interfacial O vacancy in the SiO2/Si(001) model 3, 5.7 Å into the amorphous SiO2 from interface 1, total charge +1, reaction: Si-H-Si → Si-Si + H on a nearby anion / r2SCAN (remark: one path at one site in one model; only H's modes are counted; not checked against measurements) / zero-point correction to the forward barrier (with hydrogen) -0.051 eV / zero-point correction to the forward barrier (with deuterium) -0.036 eV / zero-point correction to the reverse barrier (with hydrogen) -0.142 eV / zero-point correction to the reverse barrier (with deuterium) -0.101 eV / zero-point correction to the reaction energy (with hydrogen) 0.091 eV / zero-point correction to the reaction energy (with deuterium) 0.065 eV